First-principles data

When the (110) surface of CoGaGe (F-43m) (9.8 Å film) is calculated with BEEF-vdW, the work function is 4.8 eV.
We ran r²SCAN on the (110) surface of MgMo4Ir5 intermetallic (P4/mmm) (5.9-Å-thick slab) and found that its work function is 4.7 eV.
When the (100) surface of Ti2Cu3Al intermetallic (Cmmm) (4.1-Å-thick slab) is calculated with r²SCAN (remark: doubtful), the work function is 4.3 eV.
When the (10-10) surface of YbZnPb intermetallic (P6_3mc) (4.1-Å-thick slab) is calculated with GGA-PBEsol, the work function is 3.8 eV.
When a thin (100)-oriented layer of zirconium titanium arsenide ZrTiAs (film thickness ~8 Å) is calculated with r²SCAN, the work function is 3.7 eV.
We ran DFT-LDA on the (001) surface of yttrium scandium nitride YScN2 (I4_1/amd) (9.3-Å-thick slab) and found that its work function is 3.6 eV.
We ran GGA-PBEsol on the (100) surface of gadolinium copper germanide GdCu2Ge2 (I4/mmm) (4.0-Å-thick slab) and found that its work function is 4.2 eV.
We ran HSE on SSc3Se2 (001) (Immm) (11.4-Å-thick slab) and found that its work function is 3.0 eV.